Calculated properties

formula	system	method	remark	quadrupole coupling C_Q of ⁷¹Ga [MHz]
InGaZnO4 in the amorphous state	Ga atom (bonded to 4 O; 3.19 Å from the defect) at interstitial H (charge -1; as H on metal; nearest metals Zn at 1.7 Å, Ga at 1.7 Å, Zn at 2.7 Å, Ga at 3.2 Å and Ga at 3.2 Å)	HSE06 on r²SCAN geometries	such values missed their lab check; a learned potential made the glass; usually not the lowest form at this charge; the sign means little, as η is near 1	10.9